Calculated properties

At the r2SCAN+rVV10 level, the (010) face of copper iridium telluride (CuIrTe4) in P2_1/c shows a work function of 4.65 eV. According to r2SCAN+rVV10, the (0001) face of Ge3Te4 in R-3m has a work function of 4.92 eV. At the r2SCAN level, the (112) face of BaRhPdInSn in P4/nmm shows a work function of 3.43 eV. According to PBEsol, the (010) face of WPt2 intermetallic in Immm has a work function of 5.56 eV. According to r2SCAN, the (131) surface of YCo4B2C in Cmmm has a work function of 4.33 eV. At the r2SCAN level, the (151) face of zirconium aluminum germanide (Zr3Al6Ge) in Cmmm shows a work function of 4.02 eV. According to r2SCAN, the (110) face of NbCu2Au15In2 intermetallic in C2/m has a work function of 4.55 eV. According to r2SCAN, the (10-10) surface of HfZr2WC4 in P63mc has a work function of 3.76 eV. According to r2SCAN, the (0001) surface of Y2O in P-3m1 has a work function of 2.41 eV. According to r2SCAN, the (10-13) face of zirconium molybdenum carbide (ZrMoC2) in P6_3/mmc has a work function of 3.47 eV. According to r2SCAN+rVV10, the (110) face of nickel thorium nitride (NiTh2N3) in Immm has a work function of 2.85 eV. According to r2SCAN, the (110) face of Ag3GeO4 in P-43n has a work function of 5.64 eV. At the PBEsol level, the (10-10) face of PdPt3Bi4 intermetallic in P-3m1 shows a work function of 4.20 eV. At the r2SCAN+rVV10 level, the (010) face of CrB-type ThCo (spin-paired calculation) shows a work function of 2.79 eV. According to r2SCAN+rVV10, the (112) face of lanthanum copper antimonide (LaCuSb2) in P4/nmm has a work function of 4.17 eV. According to r2SCAN+rVV10, the (001) face of niobium carbide (Nb4C3) in C2/c has a work function of 3.85 eV. At the r2SCAN level, the (010) face of Y2Ir3Al9 intermetallic in Cmcm shows a work function of 3.54 eV. According to r2SCAN, the (10-11) face of calcium lanthanum antimonide (CaLaSb2) in R-3m has a work function of 3.27 eV. According to r2SCAN, the (132) face of Pd3Au3Zn2Al4 intermetallic in Immm has a work function of 4.80 eV. According to r2SCAN, the (10-15) face of Ta7B2C6 in P-3m1 has a work function of 3.73 eV. At the r2SCAN+rVV10 level, the (0001) surface of Hf15Ti4C16As4 in P-3m1 shows a work function of 5.37 eV. At the r2SCAN level, the (001) face of iridium palladium antimonide (IrPd2Sb3) in Pnma shows a work function of 4.70 eV. At the r2SCAN level, the (001) face of VNiPt2 intermetallic in Pmmn (spin-paired calculation) shows a work function of 5.22 eV. At the r2SCAN level, the (0001) face of niobium aluminum carbide (Nb3Al2C2) in P-6m2 shows a work function of 4.18 eV.